[PBEsol] VPd₃ (P6₃/mmc, hexagonal): ΔEf = -0.26 eV atom⁻¹
[HSE06] W₃PN₂ (R32, rhombohedral) (remark: doubtful: it includes the strain energy of another functional's geometry): ΔEf = 0.11 eV atom⁻¹
[r2SCAN] Cs₂BaCd₂Se₄ (C2/m, monoclinic): ΔEf = -1.40 eV atom⁻¹
[SevenNet-l3i5 (machine-learned potential)] RuCo6 (R-3): ΔEf = 0.08 eV atom⁻¹
[MACE-MPA-0 (machine-learned potential)] ScZr₃Ru₄ (R3̄m, rhombohedral): ΔEf = -0.67 eV atom⁻¹
[MACE-MPA-0 (machine-learned potential)] Ni₄CoAu₂In₃ (Pm, monoclinic): ΔEf = 0.04 eV atom⁻¹
[PBEsol] Lu4Te3SO3 (C2): ΔEf = -2.28 eV atom⁻¹
[LAK] La₃YBi₄ (Cmmm, orthorhombic) (remark: doubtful: it includes the strain energy of another functional's geometry): ΔEf = -1.09 eV atom⁻¹